Computed values

r2SCAN+rVV10 predicts that a surface Si atom (bonded to 3 Si, and to Cl of the adsorbate; 0.3 Å below the adsorbate-free surface's top heavy atom) beside the adsorbed product of the step SiCl3* → SiCl2* + Cl* (earlier: Si2Cl6 dissociates at its bond to SiCl3; SiCl3 = trichlorosilyl) on bare Si(100), with buckled dimers (p(2×2)) (coverage 0.85 per nm²) (remark: the product may have lower forms) has a shortest bond length Si-Si of 2.35 Å, a longest bond length Si-Si of 2.40 Å and a bond length Si-Cl (to the adsorbate) of 2.08 Å.